r²SCAN+rVV10 gives Ca4CoNi2C5 [C2/m] a shear modulus μ of 34 GPa and a Young's modulus of 90 GPa.